Simulation summary

According to HSE06 (partly with r²SCAN force constants) + T-matrix and Boltzmann transport, substitutional B on the C site in 4H-SiC (4H, C(k) site, q = -1, free-carrier scattering neglected, directionally averaged) (remark: the same calculation in r2SCAN missed its lab check on dopants that give free carriers; the defect's scattering is probably a little low; the change in the bonds probably reaches beyond the atoms calculated) has a threshold defect concentration (lowering the lattice thermal conductivity at 300 K by 10%) of 1.3e+20 cm⁻³.